First-principles data

PBEsol+D3(BJ) run on (11-20)-oriented trigonal ordered AlP0.5As0.25Sb0.25 surface (P3m1, No. 156), 10.0 Å thick film (remark: doubtful: it includes the strain energy of another functional's geometry) finished: surface formation energy = 0.89 J m⁻²